First-principles data

r2SCAN with independent particles and G0W0's gap predicts that LuAG (Lu3Al5O12) (gap: G0W0, wavelength: 193, thickness: 500) has a difference in optical absorption threshold between polarizations of 0.00 eV, an abs. coeff. (193 nm) of 0.00 per μm, a photovoltaic efficiency limit for an absorber thickness of 500 nm of 0.0 %, a high-frequency dielectric constant ε∞ in the independent-particle approximation of 3.09 and a constringence of 85.8.
r2SCAN meta-GGA gives Sc5HfN4 (#12) a resistivity ρ at 300 K of 53.7 μΩ-cm.